{"formula": "In-Zn-O in the amorphous phase (In:Zn at. ratio 1:1)", "case": "O atom (bonded to 4 Zn; 3.82 Å from the defect) at interstitial H (charge +1; as a hydroxyl; nearest metals Zn at 2.2 Å, Zn at 2.3 Å, In at 2.4 Å, Zn at 2.8 Å and In at 2.9 Å)", "xc": "r2SCAN meta-GGA", "remark": "such values missed their lab check; a learned potential made the glass", "electric quadrupole coupling constant C_Q of the O-17 nucleus [MHz]": 2.72, "η (EFG)": 0.21}
{"formula": "NiAl (CsCl structure) Σ3 (111)[1-10] STGB containing interstitial H", "case": "3.52 at/nm² of solute", "xc": "LAK + Landauer transport", "remark": "the same calculation in r2SCAN missed its lab check on pure metals' clean boundaries; may not be converged", "increase in resistance-area product over the clean boundary [fΩ m²]": 0.031, "specific resistance [fΩ m²]": 0.749, "mean electron reflectivity [%]": 44.7, "G/A (Landauer) [×10¹⁵ S/m²]": 0.5967}
{"formula": "wurtzite GaN with Zn on 16.7% of the cation sites and Ti on 16.7% of the cation sites", "case": "(0001) film at +2% biaxial strain, one quasi-random Ga32Zn8Ti8N48 cell, single domain", "xc": "DFT (PBEsol)", "remark": "not checked against measurements", "piezoelectric modulus e33 [C m⁻²]": 1.41, "piezoelectric modulus e31 [C m⁻²]": -0.21, "piezoelectric modulus e15 [C m⁻²]": -0.12, "piezoelectric modulus e31,f of a laterally clamped film [C m⁻²]": -0.75}
{"formula": "BH2N(C(CH3)(NCH3))(CH3) on a (10-15)-oriented Ru surface", "xc": "rev-vdW-DF2", "remark": "this method missed its lab check on binding energies", "harmonic ΔG_ads at 200 °C, 10 Pa [eV]": -2.13, "harmonic ΔG_ads at 300 °C, 10 Pa [eV]": -1.80, "harmonic ΔG_ads at 400 °C, 10 Pa [eV]": -1.47}
{"formula": "aqueous conversion of [Ni(C2H3O2)2(H2O)3] (octahedral, triplet, ligand bound by 3 carboxyl O) to [Ni(C2H3O2)2(H2O)4] (octahedral, triplet, ligand bound by 2 carboxyl O)", "case": "balanced by liquid water; ligand, in any protonation state: acetate", "xc": "ωB97M-V/SMD//B3LYP-D4 with 12 explicit outer waters and a learned potential's vibrations", "remark": "not checked against measurements; unsure by about 10 kJ/mol", "standard ΔG at 25 °C [kJ/mol]": 0.0}
{"formula": "zincblende Si0.5Ge0.5", "case": "N_Si center, ordered compound, not a random alloy, M_tot(q = 0) = 1 μB, M_tot(q = -1) = 0 μB, q = -1 in a local, not global, energy minimum", "xc": "DD-r²SCAN", "remark": "the same atoms are lower as another defect; such values missed their lab check", "photon energy of vertical emission on electron capture at charge 0, if radiative [eV]": 0.25, "optical ionization energy (vertical) for electron detrapping from charge -1 [eV]": 0.32, "vertical emission energy for radiative capture of a hole by the defect in charge state -1 [eV]": 0.78, "vertical hole photoionization energy of the defect in charge state 0 [eV]": 0.85}
{"formula": "beta-Ga2O3", "sg": "C2/m", "case": "N on O's site next to a vacancy of O, in its lowest form at each charge", "xc": "r2SCAN meta-GGA", "remark": "not checked against measurements", "minimum principal component of the elastic dipole tensor, charge state -1, Fermi level at the valence band maximum (positive for expansion) [eV]": -6.5, "P2 (principal elastic dipole components ordered P1 ≤ P2 ≤ P3, positive = expansive), q = -1, EF = E_VBM [eV]": 1.8, "P_max(q = -1, EF = E_VBM), largest eigenvalue of the elastic dipole tensor (positive = expansion) [eV]": 5.4}
{"formula": "an adlayer of MeCp on Rh(211)", "case": "1.07 nm² cell", "xc": "rev-vdW-DF2", "remark": "not checked against measurements", "adlayer formation energy per adsorbate at 0.9/nm², with gaseous CH4 and H2 as reference states [eV]": 3.87, "adlayer formation energy per adsorbate at 1.9/nm², with gaseous CH4 and H2 as reference states [eV]": 3.94, "adlayer formation energy per adsorbate at 2.8/nm², with gaseous CH4 and H2 as reference states [eV]": 4.21}
{"formula": "the gas-phase dissociative electron attachment e⁻ + SiH3(OCH2CF3) → SiH3 + OCH2CF3⁻", "xc": "ωB97M-V//ωB97X-D3(BJ)", "remark": "not checked against measurements", "reaction threshold energy from thermochemistry at 0 K [eV]": 2.31}
{"formula": "a-In–Ga–Zn–O with cation ratio In:Ga:Zn = 1:3:2", "case": "Ga atom (neighbours O at 1.88, 1.89 and 1.90 Å; H at 1.54 Å; nearest metal Ga at 3.01 Å; 1.54 Å from the defect) at an O vacancy holding two H (charge 0; as two H on metals; the missing O was bonded to 1 In, 1 Ga and 2 Zn; nearest metals Zn at 1.7 Å, Ga at 1.9 Å, Zn at 2.3 Å, In at 2.4 Å and Zn at 3.5 Å)", "xc": "r²SCAN ΔSCF", "remark": "not checked against measurements; a learned potential made the glass", "ΔBE(Ga 2p) relative to the Ga mean in the defect-free film [eV]": 0.54}
{"formula": "rupture of the Al–N bond of Al(OH)2(H2O)-NHAl(OH)2(H2O) (a molecular model of AlN) in water on attack by HO2⁻ (whose O–O linkage stays intact)", "case": "3 additional explicit water molecules, 1 M etchant, pathway in which the metal first binds the incoming group", "xc": "LC-ωPBE-D3(BJ)/SMD//B3LYP-D4", "remark": "this method missed its lab check; the change with temperature is unreliable; the metal has fewer neighbors than in many solids, so may react far more easily than its film; the metal may hold too few waters; ωB97M-V's barriers on metals are below measured ones; forms with a further bridge, which can be much lower, were left out", "log₁₀(k_TST/s⁻¹) per bond (80 °C, [etchant] = 1 M)": 2.1}
{"formula": "monoclinic hafnia", "case": "Te_O center, 3-coordinate O site, mean O–Hf bond length 2.08 Å, spin-only moments 1 μB (charge +3) and 0 μB (charge +2), charge +3 in a higher-lying local minimum", "xc": "HISS", "remark": "it has rearranged away from the named sites; one charge is never the lowest (negative U); such values missed their lab check", "reorganization energy in charge state +3, from the optimized geometry of charge state +2 [eV]": 1.04, "Huang-Rhys parameter for charge state +3, from the relaxed geometry of charge state +2": 26, "1D effective phonon energy ħΩ, charge +3, +3/+2 CCD [meV]": 33, "reorganization energy in charge state +2, from the optimized geometry of charge state +3 [eV]": 1.10, "Huang-Rhys parameter for charge state +2, from the relaxed geometry of charge state +3": 28, "1D effective phonon energy ħΩ, charge +2, +3/+2 CCD [meV]": 33}
{"formula": "zinc–hafnium neutral-atom pair in isolation", "case": "lowest-lying state found, central collision (b = 0), energy in the centre-of-mass frame", "xc": "scalar-relativistic LDA", "remark": "not checked against measurements", "distance of closest approach at 300 eV [Å]": 0.864, "distance of closest approach at 1000 eV [Å]": 0.651, "distance of closest approach at 3000 eV [Å]": 0.4759}
{"formula": "reaction TiClBr(g) + e⁻ → TiBr⁻(g) + Cl(g)", "xc": "CCSD(T)//ωB97X-D3(BJ)", "remark": "not checked against measurements", "reaction threshold energy from thermochemistry at 0 K [eV]": 3.79}
{"formula": "wurtzite gallium(III) nitride", "sg": "P6_3mc", "case": "Ce_Ga center", "xc": "HSE06 hybrid DFT", "remark": "not checked against measurements", "zero-phonon energy for hole capture at a centre of charge 0 [eV]": 2.01, "relaxation energy E_rel (hole capture, initial charge 0) [eV]": 0.72, "mean phonon energy of the q → q + 1 hole-capture transition with q = 0 [meV]": 77, "lower-bound Huang-Rhys factor for capture of a hole by the defect with charge 0": 9.3, "crossing-point barrier for nonradiative multiphonon hole capture by the center in charge state 0 [eV]": 0.58, "luminescence band maximum for radiative capture of a hole by the defect with charge 0 [eV]": 1.29}
{"formula": "O_ad on Cu(111)", "xc": "RPBE//rev-vdW-DF2", "remark": "the same calculation in rev-vdW-DF2 missed its lab check", "formation energy (reference species: H2O(g), H2(g)) [eV]": 1.10}